Calculated properties

We ran LDA on monoclinic Ti3VNi2Al6 (space group P2/m) and found that its density of states within about 0.4 eV of the Fermi energy is 0.672 states/eV per atom.